DFT results

Formula	Symmetry	Functional	Remark	Formation energy referenced to the P-4m2 phases of Ti2RhPtCu2Al2 and Ti2RhPtAg2Al2 [meV/atom]
AgAl2CuPtRhTi2	I-4	r²SCAN-L	doubtful: it includes the strain energy of another functional's geometry	2.207